Calculations on cubic Au-Zn compound AuZn in Pm-3m (in the AuCu lattice) with HSE06 (remark: without LO-TO splitting) yield a highest phonon wavenumber at q = 0 (without LO–TO splitting) of 167 1/cm.